Simulation summary

Calculations on Cd6S3Se2Te (Cm, monoclinic) (-1% uniaxial strain along [001]) with PBEsol yield a lattice parameter a of 15.80 Å, a b of 4.281 Å, a unit cell dimension c of 10.04 Å, a density ρ of 5.354 g cm⁻³, an average distance from each atom to its closest neighbor of 2.567 Å and a shortest Se–neighbor distance in the first coordination shell of 2.611 Å. With PET-OMat-S (machine-learned potential), we obtain for Cs2PbSnCl6 (P4/mmm, tetragonal) a softest optical mode frequency at q = 0 (negative if unstable) of -70.88 1/cm. With rev-vdW-DF2, we obtain for Ge2As2STe4 (R3m) (+2% biaxial strain in the (0001) plane) a volume per atom of 27 A^3/atom. Calculations on Nb3VC2 (P3m1) (+3% shear strain between [1-100] and [11-20]) with PBE yield an average distance from each atom to its closest neighbor of 2.125 Å, a shortest Nb–neighbor distance in the first coordination shell of 2.161 Å and a distance from niobium to the furthest atom in its first coordination sphere of 2.215 Å.